{"compound": "•Si≡O_3 centre near the polar-face 4H-SiC/SiO2 interface", "system": "4.6 Å into the amorphous SiO2 from interface 1, the Si face, (0001), of 4H-SiC against SiO2, total charge 0, reaction: Si-H + H2O → Si-OH + H2", "method": "RPBE", "remark": "one path at one site in one model; not checked against measurements", "relative energy of the initial configuration (zero: neutral passivated defect alone + gaseous H2O) [eV]": 0.26, "transition-state energy E_TS referenced to the isolated neutral passivated dangling bond and H2O(g) [eV]": 1.93, "final-state energy relative to the isolated neutral passivated site and gas-phase H2O [eV]": -0.40}